First-principles data

Within DFT-PBEsol, a (0001)-oriented film of Ag2In3 (about 12 Å thick, with Sb for the outermost In) is found to have an average nearest-neighbor distance of 2.821 Å, a vertical distance between the top and bottom atoms of 9.740 Å and a d_NN between a substituted site and the rest of the film of 2.823 Å.
Within DFT-PBEsol, the (001) surface of disodium sulfide (space group Pnma) (16.6 Å film) is found to have an average nearest-neighbor distance of 2.729 Å, a slab thickness d between the centres of the outermost atoms of 14.99 Å and a shortest interatomic contact of 2.645 Å.
The (110) surface of chalcopyrite copper indium selenide (space group I-42d) (8.2 Å film) was studied in DFT-r2SCAN, where its average nearest-neighbor distance equals 2.417 Å, its slab thickness d between the centres of the outermost atoms equals 6.687 Å and its shortest interatomic contact equals 2.321 Å.
The (11-20) surface of CdZn4S4Se (space group R3m) (3.9 Å film) was studied in DFT-PBEsol, where its average nearest-neighbor distance equals 2.277 Å, its slab thickness d between the centres of the outermost atoms equals 2.591 Å and its shortest interatomic contact equals 2.237 Å.
The (010) surface of Fe3Co (space group Cmmm) (7.9 Å film) was studied in DFT-PBEsol, where its average nearest-neighbor distance equals 2.393 Å, its slab thickness d between the centres of the outermost atoms equals 5.999 Å and its shortest interatomic contact equals 2.340 Å.
Within DFT-PBEsol, a (100)-oriented film of titanium monosilicide (about 11 Å thick, with Nb for the outermost Ti) is found to have an average nearest-neighbor distance of 2.613 Å, a vertical distance between the top and bottom atoms of 9.102 Å and a d_NN between a substituted site and the rest of the film of 2.596 Å.
Within PBE+D3(BJ), a 2D form of SnCuO2 (space group P4mm) (4 layers) is found to have an average nearest-neighbor distance of 2.025 Å, a vertical distance between the top and bottom atoms of 14.48 Å and a mean interlayer d-spacing of 4.312 Å.
Within DFT-PBEsol, the (100) surface of Pd2GeSi (space group Pmn21) (5.2 Å film) is found to have an average nearest-neighbor distance of 2.410 Å, a slab thickness d between the centres of the outermost atoms of 3.362 Å and a shortest interatomic contact of 2.368 Å.
Within DFT-PBE, the (11-20) surface of 2H-CuGaO2 (space group P63/mmc) (6.0 Å film) is found to have an average nearest-neighbor distance of 1.868 Å, a slab thickness d between the centres of the outermost atoms of 4.728 Å and a shortest interatomic contact of 1.850 Å.
Within PBE+D3(BJ), a 2D form of In3Te4 (space group R-3m) (2 layers) is found to have an average nearest-neighbor distance of 2.942 Å and a vertical distance between the top and bottom atoms of 23.82 Å.
The (110) surface of In4AlN5 (space group C2/m) (9.1 Å film) was studied in DFT-PBEsol, where its average nearest-neighbor distance equals 2.100 Å, its slab thickness d between the centres of the outermost atoms equals 8.337 Å and its shortest interatomic contact equals 1.896 Å.
A (100) film of TaWGe2Si2 (about 8 Å thick (on the ordered crystal's own axes), with Pt for the outermost Ge) was studied in DFT-PBE, where its average nearest-neighbor distance equals 2.638 Å, its vertical distance between the top and bottom atoms equals 7.078 Å and its d_NN between a substituted site and the rest of the film equals 2.708 Å.
The (10-10) surface of wurtzite ZnS (space group P63mc) (13.1 Å film) was studied in DFT-PBEsol, where its average nearest-neighbor distance equals 2.277 Å, its slab thickness d between the centres of the outermost atoms equals 11.28 Å and its shortest interatomic contact equals 2.197 Å.
Within DFT-PBEsol, a (101)-oriented film of Hf2Ge (about 8 Å thick, with Zn for the outermost Hf) is found to have an average nearest-neighbor distance of 2.678 Å, a vertical distance between the top and bottom atoms of 6.457 Å and a d_NN between a substituted site and the rest of the film of 2.575 Å.
Within DFT (LDA), the (110) surface of TiCo2Mn (space group Fm-3m) (4.0 Å film) is found to have an average nearest-neighbor distance of 2.301 Å, a slab thickness d between the centres of the outermost atoms of 2.216 Å and a shortest interatomic contact of 2.284 Å.
A 2D form of TaSTe (space group R3m) (5 layers) was studied in PBE+D3(BJ), where its average nearest-neighbor distance equals 2.576 Å, its vertical distance between the top and bottom atoms equals 28.95 Å and its mean interlayer d-spacing equals 6.392 Å.
A 2D form of indium(II) telluride (space group R3m) (2 layers) was studied in PBE+D3(BJ), where its average nearest-neighbor distance equals 2.815 Å, its vertical distance between the top and bottom atoms equals 14.29 Å and its mean interlayer d-spacing equals 8.703 Å.
The (010) surface of VCrAs2 (space group Pmc21) (18.5 Å film) was studied in DFT-r2SCAN, where its average nearest-neighbor distance equals 2.377 Å, its slab thickness d between the centres of the outermost atoms equals 16.66 Å and its shortest interatomic contact equals 2.294 Å.
Within DFT-PBE, the (11-20) surface of NaNbO2 (space group P63/mmc) (4.5 Å film) is found to have an average nearest-neighbor distance of 2.018 Å, a slab thickness d between the centres of the outermost atoms of 3.780 Å and a shortest interatomic contact of 1.886 Å.
Within DFT-r2SCAN, the (10-10) surface of hcp hafnium metal (space group P63/mmc) (21.9 Å film) is found to have an average nearest-neighbor distance of 3.108 Å, a slab thickness d between the centres of the outermost atoms of 20.07 Å and a shortest interatomic contact of 3.086 Å.
Within DFT-PBEsol, the (110) surface of In2TeS (space group Pmn21) (7.8 Å film) is found to have an average nearest-neighbor distance of 2.702 Å, a slab thickness d between the centres of the outermost atoms of 7.555 Å and a shortest interatomic contact of 2.502 Å.
The (001) surface of K2NiF4-type distrontium titanate (12.5 Å film) was studied in DFT-PBEsol, where its average nearest-neighbor distance equals 2.122 Å, its slab thickness d between the centres of the outermost atoms equals 10.21 Å and its shortest interatomic contact equals 1.940 Å.
Within DFT-PBEsol, the (101) surface of CsMn2P2 (space group I4/mmm) (7.3 Å film) is found to have an average nearest-neighbor distance of 2.477 Å, a slab thickness d between the centres of the outermost atoms of 6.009 Å and a shortest interatomic contact of 2.191 Å.
The (10-10) surface of ZrVN2 (space group R-3m) (3.6 Å film) was studied in DFT-r2SCAN, where its average nearest-neighbor distance equals 1.987 Å, its slab thickness d between the centres of the outermost atoms equals 3.579 Å and its shortest interatomic contact equals 1.760 Å.